We ran r2SCAN+rVV10 on the reaction Y-O + H2O → Y-OH + H-O of one molecule with one Y-O bond in Y2O3 (amorphous) (at one 2.18 Å bond picked as typical, with the attacked Y bonded to 6 O, and the leaving O to 5 Y at angles of 85°, 103°, 118° and 150° to the bond, in the product) (remark: a learned potential made the glass; other bonds change too; the molecule falls apart with no barrier; the attacked bond doesn't fully break) and found that its r(Y_attacked–O_leaving) is 2.29 Å, its r(Y_attacked–O_molecule) is 2.38 Å, its distance d(O–H) between the molecule's O and the H being transferred is 3.40 Å and its O(leaving)–H(transferred) distance is 1.01 Å.